Computed values

formula  space group  case  theory  remark  result
ScAlO3  R3m  -2% uniaxial strain along [11-20]  PBEsol  -  hole conductivity effective mass (directional harmonic mean) 0.853 m_0; strain energy 3.120 meV per atom; tension-positive uniaxial stress -4.722 GPa
GaAl₃N₄  Cm, no. 8  -  PBE  -  hole conductivity effective mass (directional harmonic mean) 0.664 m_0
Na2TaNbO6  P4/mmm  -  PW91  doubtful  hole conductivity effective mass (directional harmonic mean) 1.672 m_0
BaSrZrTiO₆  Pmm2, no. 25  -  PBEsol  doubtful  hole conductivity effective mass (directional harmonic mean) 1.409 m_0
cubic perovskite LaAlO₃  -  +1% (001) biaxial strain  PBE  doubtful  hole conductivity effective mass (directional harmonic mean) 0.919 m_0
Ba₂HfZrO₆  Fm3̄m, no. 225  P = 3 GPa  PBEsol  doubtful  hole conductivity effective mass (directional harmonic mean) 1.167 m_0
HfSnTe₂Se₂  C2, no. 5  uniaxially strained by +1.5% along [100]  r2SCAN  doubtful  hole conductivity effective mass (directional harmonic mean) 0.719 m_0
GaScInN₃  Imm2, no. 44  -  PBE  -  hole conductivity effective mass (directional harmonic mean) 0.467 m_0
MoSeTe  P6̄m2, no. 187  -  PBE  doubtful  hole conductivity effective mass (directional harmonic mean) 0.839 m_0
InAlSb₂  P3m1, no. 156  -  GLLB-SC  -  hole conductivity effective mass (directional harmonic mean) 0.134 m_0
SnPI  Cm, no. 8  -  PBEsol  -  hole conductivity effective mass (directional harmonic mean) 0.604 m_0; G_VRH 11.84 GPa; VRH Young's modulus 30.51 GPa
InGaAl₂S₆  R3, no. 146  -  PBE+D3(BJ)  -  hole conductivity effective mass (directional harmonic mean) 0.682 m_0